Calculated properties

- Al5 As5 Ga1 P1 (Pmm2, #25): GFN1-xTB (tight binding) compression modulus 66 GPa
- rhombohedral As: DFT-LDA compression modulus 64 GPa [observed: bulk modulus 59 GPa]